First-principles data

Task: estimate the Boltzmann transport with scattering in proportion to the density of states (r2SCAN's bands fitted to HSE06's, with spin-orbit coupling) result for BaSnGeSbAs (P4<sub>2</sub>, No. 77) (temperature: 300, bands: hse06, doping: 19).
Answer: Seebeck coefficient with 10¹⁹ electrons per cm³ at 300 K, with scattering in proportion to the density of states -209 μV/K and Seebeck coefficient with 10¹⁹ holes per cm³ at 300 K, with scattering in proportion to the density of states 97 μV/K